DFT results

RbKTe (space group P4/nmm) was studied in PET-OMat-S (machine-learned potential), where its ΔE_f equals -1.00 eV/atom. La2GdPb9 (space group P-3m1) was studied in DFT (r2SCAN), where its ΔE_f equals -0.50 eV/atom. Within SCAN, TiIrCo2 (space group P4/mmm) is found to have a ΔE_f of -0.45 eV/atom. Within DFT-PBEsol, YCuOS (space group R-3m) is found to have a ΔE_f of -2.11 eV/atom. TaNb3CN3 (space group P3m1) was studied in SevenNet-0 (machine-learned potential), where its ΔE_f equals -0.57 eV/atom. Within SCAN, AlSH (space group P-6m2) is found to have a ΔE_f of -0.20 eV/atom. ordered LaAlSe1.5S0.5 (space group Pm) was studied in DFT-PBEsol, where its ΔE_f equals -1.39 eV/atom. BaMg7O8 (space group P-6m2) was studied in AM05, where its ΔE_f equals -2.39 eV/atom. BaGaH5 (space group P21) was studied in DFT-PBEsol, where its ΔE_f equals -0.29 eV/atom. LaPdAs (space group I41md) was studied in SCAN+rVV10, where its ΔE_f equals -1.37 eV/atom. Within r2SCAN+rVV10, SrPtZn2Si (space group I4mm) (remark: doubtful: it includes the strain energy of another functional's geometry) is found to have a ΔE_f of -0.60 eV/atom. HfTi2S2Se4 (space group P3m1) was studied in r2SCAN+rVV10, where its ΔE_f equals -1.48 eV/atom.